Simulation summary

At the r²SCAN+rVV10 level, B2 LaZn shows a density of 6.53 g/cm³, an energy above competing phases of -5 meV/atom, a cohesive energy of 3.27 eV/atom and a states at Fermi level of 0.96 per eV per atom. At the r2SCAN meta-GGA level, the (100) surface of Nd2Rh2Pd4B (P4/mmm) shows a surface energy of 1.73 J/m². At the r2SCAN meta-GGA level, the (201) surface of HfW7 (P4/mmm) shows a surface energy of 3.57 J/m². At the r2SCAN meta-GGA level, Zn2Si2As3P (C2) shows an energy of formation of -0.31 eV per atom.